Calculated properties

compound, space group, system, method, remark, result
HfSb2, I4/mcm, "(101) surface, 4.5 Å film", GGA-PBEsol, -, density of states within about 0.2 eV of the Fermi energy 0.703 states/eV per atom
Ga2PtCa, Cmcm, "(010) slab, 10.1 Å thick", r²SCAN, -, density of states within about 0.2 eV of the Fermi energy 0.454 states/eV per atom
In3Ag2RhLa3, P-62m, "(10-10) slab, 13.0 Å thick", HSE, -, density of states within about 0.2 eV of the Fermi energy 0.668 states/eV per atom
InGeTe3, P21/m, -, SOGGA, -, density of states within about 0.2 eV of the Fermi energy 0.355 states/eV per atom
Ba4Zn2In, R-3m, "(0001) surface, 9.3 Å film", HISS, -, density of states within about 0.2 eV of the Fermi energy 0.695 states/eV per atom
layered MoLiO2, R-3m, -, HSE, -, density of states within about 0.2 eV of the Fermi energy 0.191 states/eV per atom; Fermi velocity averaged over the Fermi surface 8.237 10⁵ m/s
FeRu2Nb, P4/mmm, "(110) slab, 4.4 Å thick", HSE, -, density of states within about 0.2 eV of the Fermi energy 0.633 states/eV per atom; spin polarisation in the vicinity of the Fermi level 1.75 %; largest atomic spin magnetic moment 3.584 Bohr magnetons
PdTiZr2Te8, Pm, "two-dimensional crystal, layer count 2", r²SCAN, -, density of states within about 0.2 eV of the Fermi energy 0.288 states/eV per atom
ScPtCu, I4mm, "(100) surface, 8.4 Å film", HSEsol, -, density of states within about 0.2 eV of the Fermi energy 0.292 states/eV per atom
cubic potassium hexabromoiridate(IV), -, "(111) slab, 5.9 Å thick", HSE, "doubtful: the cells may be in different spin or electronic states, so their differences needn't come from the stated change", density of states within about 0.2 eV of the Fermi energy 1.144 states/eV per atom
Zn2Au2Ni, C2/m, "(001) slab, 5.3 Å thick", r²SCAN, -, density of states within about 0.2 eV of the Fermi energy 0.382 states/eV per atom
Mn2WTa3, -, "(101) surface slab, thickness ≈ 12 Å, indexed as {310} in the underlying cubic cell", HISS, -, density of states within about 0.2 eV of the Fermi energy 0.312 states/eV per atom; spin polarisation in the vicinity of the Fermi level 37.57 %; largest atomic spin magnetic moment 4.212 Bohr magnetons
CuHf3C, Cmcm, "(110) slab, 9.5 Å thick", r²SCAN, -, density of states within about 0.2 eV of the Fermi energy 0.674 states/eV per atom
AlPd2Pt, I4/mcm, "(101) slab, 8.9 Å thick", GGA-PBEsol, -, density of states within about 0.2 eV of the Fermi energy 0.657 states/eV per atom
Fe2NbTe3, P2_1/m, "two-dimensional crystal, layer count 2", rVV10, -, density of states within about 0.2 eV of the Fermi energy 0.445 states/eV per atom; spin polarisation in the vicinity of the Fermi level -9.78 %; largest atomic spin magnetic moment 2.425 Bohr magnetons
MoCS, Cmc2_1, "(010) slab, 10.1 Å thick", DFT-LDA, -, density of states within about 0.2 eV of the Fermi energy 0.317 states/eV per atom